2nd TS for Si-Ge cleavage with HF<sub>2</sub>⁻(aq) as the etching species and the SiH<sub>2</sub>(OH)-Ge(SiH<sub>3</sub>)<sub>3</sub> cluster standing in for SiGe, 3 further explicit waters, etchant at 1 mol/L, associative path; at this point: Si-Ge breaks | ωB97M-V/SMD//B3LYP-D4 (remark: the vibrations don't confirm a saddle) | Si(central)–Ge(leaving) Wiberg index: 0.06 | q<sub>IAO</sub>(central Si): 1.43 e | IAO charge on the leaving Ge: -0.61 e
first intermediate in the aqueous cleavage of the Si-Ge bond of Si(GeH3)(OH)2-GeH3 (a cluster model of SiGe) by water (helped by ethylenediamine), 3 further explicit waters, etchant at 1 mol/L, associative path; at this point: adduct | ωB97M-V/SMD//B3LYP-D4 | Si(central)–Ge(leaving) Wiberg index: 0.66 | q<sub>IAO</sub>(central Si): 1.31 e | IAO charge on the leaving Ge: -0.07 e